compound	space group	functional	D(E) averaged from about 0.4 eV below to about 0.4 eV above EF [states/eV per atom]
AuPd3Ca2As4	P-4m2, #115	r2SCAN+SOC	0.342
PdCoSi	P4/nmm, #129	DFT (PBEsol)	0.863